Calculations on the neutral point defect V_N in Cs₂LiCoC₆N₆ (Fm-3m) (32-atom supercell) with HSE06 hybrid DFT (remark: doubtful) yield a computed largest energy gap near the Fermi level of 2.106 eV.